First-principles data

* low-density amorphous SiO2, one CO molecule, at rest in the lowest-energy site of one cell, centered 3.34 Å from the nearest atom of the pristine glass, shortest contact C–O 3.10 Å: r2SCAN+rVV10 (remark: the glass is a bond-switching model) net charge of the molecule from Bader analysis 0.00 e, molecular bond length d 1.135 Å, greatest distance moved by any atom of the glass 0.12 Å, strain energy of the glass network 0.00 eV
* organosilicate glass (SiCOH) with two methyl groups to three Si (modelled as Si27C18O45H54), one CH4 molecule, at one cell's bottleneck, centred 1.77 Å from the nearest atom of the undisturbed glass, closest contact H to H 2.15 Å, at the transition state: r2SCAN+rVV10 (remark: the glass is a bond-switching model; the gas only turns or shifts at the saddle; one of the path's saddles is unconfirmed, so the barrier may be too low; a lower path may be missing; the top is approximate, as no saddle converged) net charge of the molecule from Bader analysis 0.00 e, longest intramolecular bond length 1.092 Å, greatest distance moved by any atom of the glass 1.39 Å, strain energy of the glass network 0.21 eV
* hydrogenated amorphous silicon, with 10% H (modelled as H12Si108), one CO molecule, at one cell's lowest site, centred 2.34 Å from the nearest atom of the undisturbed glass, closest contact C to H 2.35 Å, at rest: r2SCAN+rVV10 (remark: a learned potential made the glass; for the intact gas, which may also react with the glass) net charge of the molecule from Bader analysis -0.09 e, molecular bond length d 1.143 Å, greatest distance moved by any atom of the glass 0.16 Å, strain energy of the glass network 0.06 eV
* organosilicate glass (SiCOH) with one methyl group to each Si (modelled as Si22C22O33H66), one HCl molecule, at one cell's lowest site, centred 1.41 Å from the nearest atom of the undisturbed glass, closest contact H to O 1.78 Å, at rest: r2SCAN+rVV10 (remark: the glass is a bond-switching model) net charge of the molecule from Bader analysis -0.02 e, molecular bond length d 1.310 Å, greatest distance moved by any atom of the glass 3.13 Å, strain energy of the glass network 0.08 eV
* hydrogenated amorphous carbon (a-C:H, 36 at.% H, C96H54 cell), one HF molecule, at one cell's bottleneck, in a ring of 24 C atoms, centred 1.69 Å from the nearest atom of the undisturbed glass, closest contact H to C 1.76 Å, at the transition state: r2SCAN+rVV10 (remark: the glass is a bond-switching model) net charge of the molecule from Bader analysis -0.10 e, molecular bond length d 0.963 Å, greatest distance moved by any atom of the glass 0.39 Å, strain energy of the glass network 0.17 eV
* Si46N32C26H28 model of a-SiCN:H at 21 at% H, one N2 molecule, at rest in the lowest-energy site of one cell, centered 2.57 Å from the nearest atom of the pristine glass, shortest contact N–H 2.60 Å: r2SCAN+rVV10 (remark: the glass is a bond-switching model; for the intact gas, which may also react with the glass) net charge of the molecule from Bader analysis -0.02 e, molecular bond length d 1.113 Å, greatest distance moved by any atom of the glass 0.05 Å, strain energy of the glass network 0.00 eV
* amorphous silicon oxycarbide with 9% C and no H (modelled as Si42C10O64), one NO molecule, at one cell's bottleneck, in a ring of 9 Si and 9 O atoms, centred 2.42 Å from the nearest atom of the undisturbed glass, closest contact N to O 2.52 Å, at the transition state: r2SCAN+rVV10 (remark: the glass is a bond-switching model; the search can miss sites where the gas takes an electron or reacts) net charge of the molecule from Bader analysis -0.02 e, spin population on the molecule normalised to that of the free molecule 0.97, molecular bond length d 1.165 Å, greatest distance moved by any atom of the glass 0.18 Å, strain energy of the glass network 0.09 eV
* CH2-bridged OSG (SiCOH) with CH2 at 25% of the bridging sites (modeled as Si32C16O48H32), one triplet O2 molecule, at one cell's bottleneck, in a ring of 8 Si, 2 C and 6 O atoms, centred 2.11 Å from the nearest atom of the undisturbed glass, closest contact O to H 2.23 Å, at the transition state: r2SCAN+rVV10 (remark: the glass is a bond-switching model; the search can miss sites where the gas takes an electron or reacts) net charge of the molecule from Bader analysis -0.04 e, spin population on the molecule normalised to that of the free molecule 0.98, molecular bond length d 1.223 Å, greatest distance moved by any atom of the glass 0.45 Å, strain energy of the glass network 0.22 eV
* F-doped silicon oxide (SiOF) with 7 at.% F (amorphous Si36F8O68 model), one HCl molecule, transition state at the bottleneck of one cell, ring of 11 Si and 11 O atoms, centered 2.2 Å from the nearest atom of the unperturbed glass, shortest contact H–F 2.31 Å: r2SCAN+rVV10 (remark: the glass is a bond-switching model) net charge of the molecule from Bader analysis 0.01 e, molecular bond length d 1.281 Å, greatest distance moved by any atom of the glass 0.84 Å, strain energy of the glass network 0.54 eV
* HfO2 in the amorphous state, one N2 molecule, at the transition state in the bottleneck of one simulation cell, within a ring of 5 Hf and 5 O, centered 1.69 Å from the nearest atom of the unperturbed glass, shortest contact N···O 2.11 Å: r2SCAN+rVV10 (remark: a learned potential made the glass; bonds of the glass change; for the intact gas, which may also react with the glass; a lower path may be missing) net charge of the molecule from Bader analysis -0.24 e, molecular bond length d 1.124 Å, greatest distance moved by any atom of the glass 0.92 Å, strain energy of the glass network 2.21 eV
* hydrogenated amorphous silicon carbide (a-SiC:H, 42 at.% H, Si40C44H60 cell), one H2O molecule, TS at the bottleneck of a single cell, center 1.4 Å from the nearest atom of the guest-free glass, closest contact d(H···H) = 1.45 Å: r2SCAN+rVV10 (remark: the glass is a bond-switching model) net charge of the molecule from Bader analysis -0.04 e, longest intramolecular bond length 0.976 Å, greatest distance moved by any atom of the glass 1.14 Å, strain energy of the glass network 0.29 eV
* H-containing amorphous SiBCN (8 at.% H, simulated as Si28B24N54C8H10), one N2 molecule, at one cell's bottleneck, in a ring of 3 Si, 2 B, 1 C and 4 N atoms, centred 1.17 Å from the nearest atom of the undisturbed glass, closest contact N to N 2.26 Å, at the transition state: r2SCAN+rVV10 (remark: the glass is a bond-switching model; for the intact gas, which may also react with the glass; counted from a lower form of the glass) net charge of the molecule from Bader analysis -0.22 e, molecular bond length d 1.130 Å, greatest distance moved by any atom of the glass 2.79 Å, strain energy of the glass network 1.43 eV
* carbon-doped oxide (SiCOH) with one CH3 for every three Si (amorphous Si30C10O55H30 model), one H2O molecule, at rest in the lowest-energy site of one cell, centered 2.47 Å from the nearest atom of the pristine glass, shortest contact H–O 1.90 Å: r2SCAN+rVV10 (remark: the glass is a bond-switching model) net charge of the molecule from Bader analysis -0.02 e, longest intramolecular bond length 0.972 Å, greatest distance moved by any atom of the glass 0.11 Å, strain energy of the glass network 0.04 eV
* Si4O5N2 in the amorphous state, one HF molecule, at one cell's bottleneck, in a ring of 6 Si, 3 N and 3 O atoms, centred 2.16 Å from the nearest atom of the undisturbed glass, closest contact H to N 1.48 Å, at the transition state: r2SCAN+rVV10 (remark: a learned potential made the glass; for the intact gas, which may also react with the glass) net charge of the molecule from Bader analysis -0.10 e, molecular bond length d 0.992 Å, greatest distance moved by any atom of the glass 0.41 Å, strain energy of the glass network 0.44 eV
* phosphorus-doped oxide (PSG) with 1 P per 8 Si (Si32P4O74 cell), one HF molecule, at rest in the lowest-energy site of one cell, centered 2.25 Å from the nearest atom of the pristine glass, shortest contact H–O 1.48 Å: r2SCAN+rVV10 (remark: the glass is a bond-switching model) net charge of the molecule from Bader analysis -0.05 e, molecular bond length d 0.979 Å, greatest distance moved by any atom of the glass 0.24 Å, strain energy of the glass network 0.12 eV
* amorphous SiO2 (OH/Si = 1/6, modeled as Si36O75H6), one HCl molecule, at rest in the lowest-energy site of one cell, centered 2.8 Å from the nearest atom of the pristine glass, shortest contact H–O 1.86 Å: r2SCAN+rVV10 (remark: the glass is a bond-switching model) net charge of the molecule from Bader analysis 0.00 e, molecular bond length d 1.302 Å, greatest distance moved by any atom of the glass 1.06 Å, strain energy of the glass network 0.09 eV
* BPSG with an atomic ratio B:P:Si = 3:2:14 (modeled as Si28B6P4O75), one CO molecule, at rest in the lowest-energy site of one cell, centered 3.05 Å from the nearest atom of the pristine glass, shortest contact C–B 2.91 Å: r2SCAN+rVV10 (remark: the glass is a bond-switching model) net charge of the molecule from Bader analysis 0.00 e, molecular bond length d 1.136 Å, greatest distance moved by any atom of the glass 0.10 Å, strain energy of the glass network 0.01 eV